Simulation summary

At the HSE06+D3 level, AlBrI2 (space group P-1) (at 2 GPa) shows a mean atomic volume of 34.4 Å³/atom.

According to DFT (PBEsol), GaAl2Fe9 (space group P-3m1) has a mean atomic volume of 11.7 Å³/atom.